Simulation summary

DFT-PBEsol run on Mn2Zr3S8 (C2/m) finished: V/N = 20.1 A^3/atom
MACE-MPA-0+D3(BJ) (machine-learned potential) run on SnZrS4 (#11) finished: G_VRH = 23.92 GPa, Young's modulus E in the Hill approximation = 60.88 GPa, Poisson's ratio ν_H in the Hill approximation = 0.273
DFT-r2SCAN run on Pb5SnS3Te3 (#8) finished: median energy of optical excitations = 2.722 eV
rVV10 run on InGeTe3 (#162) finished: V/N = 33.0 A^3/atom
DFT-PBEsol run on NdSBr (P21/c) finished: largest local magnetic moment (spin contribution) = 3.028 μ_B
DFT-r2SCAN run on SnCdK2S4 (#82) finished: calculated E_g^dir = 2.368 eV
HISS run on (001) TcKO3 surface (#11), 19.6 Å thick finished: electron affinity (EA) = 2.06 eV
DFT (LDA) run on (001) Ga2Ni4Y2Sr surface (#12), 7.8 Å thick finished: work function Φ = 3.32 eV